Calculated properties

- Si(110) slab with one H adsorbed on each Si atom of the top layer, reaction Si-H* + Si2H6 → Si-SiH2(SiH3)* + H2, 1.25 nm² cell, gas at 10 Pa: transition-state theory on rev-vdW-DF2//r²SCAN+rVV10 (remark: this method missed its lab check on sticking probabilities; with estimated vibrations) decadic logarithm of the rate coefficient in s⁻¹ for reaction out of the adsorbed state at 250 °C -11.2
- Ru(0001) with an adatom, reaction Ru* + 5 CO(g) → Ru(CO)5(g) at the added Ru atom (originally bonded to 3 Ru), 1.57 nm² cell: rev-vdW-DF2//r²SCAN+rVV10 (remark: not checked against measurements; its electronic state is in doubt) total reaction energy per atom removed -5.15 eV